{"compound": "monoclinic LaTaON2", "space_group": "P21/c", "method": "r2SCAN", "spin-orbit-corrected cohesive energy E_coh [eV/atom]": 7.00}